Calculated properties

r2SCAN+rVV10 run on gadolinium-doped tetragonal ZrO2 (space group P42/nmc) with Gd on 6.25% of its cation sites and compensating vacancies on 1.56% of its O sites, clamped to the polar phase's (001) plane at -3% biaxial strain, in its own lowest orientation, one quasi-random Zr30Gd2O63 cell (remark: not checked against measurements) finished: short lattice constant of the pseudocubic cell = 4.935 Å, intermediate axis length of the pseudocubic unit cell = 5.118 Å, largest of the three pseudocubic cell lengths = 5.236 Å
transition-state theory on RPBE with r2SCAN+rVV10's prefactor run on one Nb adatom on pseudomorphic 2 ML Nb/Mo(110) (remark: not checked against measurements; functionals disagree on its spin; the added element's arrangement is assumed) finished: adatom hop rate per path along the easy diffusion direction at 25 °C = 1.1e+09 s⁻¹, adatom hop rate per path along the easy diffusion direction at 100 °C = 4.9e+09 s⁻¹, adatom hop rate per path along the easy diffusion direction at 250 °C = 2.7e+10 s⁻¹, adatom hop rate per path along the easy diffusion direction at 400 °C = 6.9e+10 s⁻¹
HSE06 run on A-lanthanum oxide, Mn_{La} defect, net spin 3 μB at charge +1 and 4 μB at charge 0, in a metastable form at charge +1 (remark: one charge is never the lowest (negative U); may be a broken-symmetry spin state; such values missed their lab check) finished: energy of the effective phonon mode at charge +1, 1D configuration coordinate for the +1/0 transition = 21 meV, Franck–Condon shift d_FC in charge state 0, from the geometry of charge state +1 = 1.13 eV, S_HR in charge state 0, from the geometry of charge state +1 = 40, energy of the effective phonon mode at charge 0, 1D configuration coordinate for the +1/0 transition = 24 meV, 0 K emission peak width (FWHM) for capture of a CBM electron by the +1 charge state = 0.46 eV
ωB97M(2)//PBE0-D3(BJ) run on gas-phase reaction Si(NEt2)4 + HF → SiF(NEt2)3 + HNEt2 (remark: not checked against measurements) finished: ΔrH(298 K) = -100.1 kJ/mol
RPBE ΔSCF on r2SCAN+rVV10 geometries run on bare C54-TiSi2(001), C atom (in C8H24N4Ta; bonded to 3 H and N, and to Ti of the surface) of reacted Ta(NMe2)5 (split into C8H24N4Ta (on Si and Ti) and C2H6N (on Ti)), coverage 0.64 per nm² (remark: not checked against measurements; the thin slab distorts; the surface is metastable, as it has a lower form; other products may be lower) finished: C 1s binding energy shift relative to C bonded to 3 H and N in gas-phase Ta(NMe2)5, with the work function of the adsorbate-free surface added = -0.97 eV
RPBE//rev-vdW-DF2 run on dissociation of adsorbed CO2 into CO* and O* on Si-terminated Mo3Si(110) (remark: the reactant is unbound in this method, so this means little) finished: energy barrier for the surface reaction from the adsorbed initial state = 0.15 eV
binary-encounter-Bethe (BEB) theory on Hartree-Fock orbitals with an ωB97M-V threshold run on gaseous MoClBr4, name: tetrabromochloromolybdenum (remark: not checked against measurements; its ionization threshold is unsure; Hartree-Fock's electronic state may differ from DFT's) finished: maximum total electron-impact ionization cross section = 21.8 Å², electron energy at which the ionization cross section peaks = 66 eV
r2SCAN run on Ru in P63/mmc, free-standing 0.7 nm thick (10-10) film, 6 atomic layers, both faces Ru-terminated and cut 0.78 Å above the next layer, with 8.7 Cl atoms/nm² adsorbed in an ordered layer on the top face (remark: magnetic here, unlike the bulk, perhaps spuriously; functionals differ widely on its moments) finished: maximum atomic magnetic moment = 0.45 μB, minimum local magnetic moment (negative if antiparallel to the largest) = 0.01 μB, signed sum of atomic magnetic moments in the 7-atom cell = 0.78 μB